harmonic transition-state theory on RPBE//rev-vdW-DF2 gives the reaction MoF5* → MoF4* + F* on Si-terminated Mo3Si(110) precovered with 5.9 CH3 per nm² (1.35 nm² cell) (remark: the surface itself rearranges; the layer rearranges into a higher form than its reference, and a lower one may exist; may be too fast, as any rise to the separated fragments isn't counted; further bonds break past the saddle) a log10 of the reaction probability per collision from the gas (300 °C, if the layer doesn't block it) of -14.1.